Simulation summary

rhombohedral Cd3ZnSeTe3 [R3m, #160], at p = 1.5 GPa | r2SCAN meta-GGA | volumetric strain: -3.052 %
hexagonal NbRuN2 [P-6, #174], at p = 3 GPa | DFT (PBEsol) | volumetric strain: -0.953 %
tetragonal Ta2Nb2CN3 [I4/mmm, #139], at p = 10 GPa | r2SCAN meta-GGA | volumetric strain: -2.816 %
tetragonal NbAl2 [I4/mmm, #139], at p = 9 GPa | DFT (PBEsol) | volumetric strain: -5.929 %